YSc2InN4 (space group I-4m2) by optB88-vdW (remark: doubtful) → hole mass (harmonic mean over directions) 0.420 m_e
As4 Mg3 Y2 (space group P-43m) by RPBE → hole mass (harmonic mean over directions) 0.516 m_e
Al2 As1 Ga2 P3 (space group Pm) by LDA → hole mass (harmonic mean over directions) 0.213 m_e
Ge2 Sb1 Sc1 Te5 (space group P3m1) by rVV10 → hole mass (harmonic mean over directions) 0.157 m_e, shear modulus (Hill average) 21.66 GPa, Young's modulus (Hill average) 55.36 GPa, elastic constant C11 77.29 GPa, elastic constant C12 22.45 GPa